| Formula | Functional | Remark | Result |
|---|---|---|---|
| amorphous HfO$_{2}$ with a CoSn overlayer | r2SCAN with HSE06 band edges | a learned potential made the glass; doubtful | hole barrier 3.47 eV |
| orthorhombic MoO$_{3}$ (100) grown on trigonal Si$_{3}$N$_{4}$ (10$\bar{1}$0) | r2SCAN+rVV10 | - | work of separation 1.21 J/m²; shortest distance across 1.63 Å; interface dipole 0.888 eV |
| hexagonal K3P(0001)/tetragonal K2PtCl4(001) interface | r2SCAN+rVV10 | - | work of separation 0.592 J/m²; shortest distance across 2.92 Å; interface dipole 0.351 eV |
| HfN (100)–MoSSe monolayer (S side down) interface | r2SCAN+rVV10 | - | unrelaxed work of separation 1.61 J/m²; spacing 2.76 Å; work function of the contact 2.25 eV; change of vacuum level on adding the sheet 1.86 eV |
| amorphous SiO2/HfO2 with an oxide layer of Ce | r²SCAN | a learned potential made the glass | threshold shift -0.481 V; added thickness 2.98 Å; energy per cation from its crystalline oxide 0.513 eV |
| Ti$_{5}$Si$_{3}$/AlGaSb$_{2}$ (001) Schottky contact | r²SCAN | - | interface energy 0.990 J/m² |
| 2D heterostructure Bi$_{2}$Te$_{2}$Se/WSe$_{2}$ | HSE06 with r2SCAN's spin-orbit shift | - | theoretical lower sheet's gap 1.72 eV |
| Re (0001) coating on orthorhombic perovskite-type NaTaO$_{3}$ (010) | r2SCAN+rVV10 | - | spacing 2.23 Å |
| hexagonal Ti$_{2}$AlC (0001) grown on orthorhombic Sb$_{2}$Se$_{3}$ (101) | r2SCAN+rVV10 | this method failed a lab check: work of separation | work of separation 3.29 J/m² |
| antiperovskite K$_{3}$AuO (110) covered by cubic RbI (110), fit 2 | r2SCAN+rVV10 with HSE06 band edges | - | valence offset (film less substrate) -3.09 eV; conduction offset (film less substrate) 0.108 eV |
| monolayer ZrSe2 on In(101) | r2SCAN+rVV10 with HSE06 band edges | this method failed a lab check: a barrier's change between two contacts, against spectra | electron barrier 0.204 eV; hole barrier 0.838 eV |
| fcc Pt (110) grown on tetragonal La$_{2}$O$_{2}$Te (103) | r2SCAN+rVV10 | - | shortest distance across 2.08 Å; interface dipole 1.94 eV |